Calculated properties

SCAN+rVV10 run on Cs2PdHgBr6 in I4/mmm, No. 139, point defect Cl_Br (next to 1 Pd), 1-in-24 replacement (remark: doubtful: it includes the strain energy of another functional's geometry) finished: energy of substitution = -0.23 eV